Crystal	Space group	Method	C<sub>33</sub> [GPa]	C<sub>44</sub> [GPa]	VRH Poisson's ratio	Longitudinal wave speed c<sub>L</sub> in a polycrystal [km s⁻¹]	Transverse acoustic velocity v<sub>T</sub> in polycrystalline form [km s⁻¹]	Elastic Debye temperature θ<sub>D</sub> [K]
V<sub>2</sub>Ni	P-3m1, trigonal	HSE06 hybrid DFT	336.5	35.28	0.391	6.176	2.616	383.8